{"compound": "clean (110) facet of NiAl", "system": "ordered monolayer of the phosphonic acid C18H39O3P (R-PO(OH)2 → RPO3H* + ½ H2, R = octadecyl)", "method": "rev-vdW-DF2", "remark": "this kind of calculation missed its lab check", "surface density that minimises the energy per molecule, of the two values 3.46 and 4.33 [molecules/nm²]": 4.33}
{"compound": "bare tetragonal W2N(001), of the β-Mo2N type", "system": "ordered monolayer of the thiol C8H18S (R-SH → RS* + ½ H2, R = octyl)", "method": "rev-vdW-DF2", "remark": "this kind of calculation missed its lab check", "surface density that minimises the energy per molecule, of the two values 3.64 and 5.46 [molecules/nm²]": 5.46}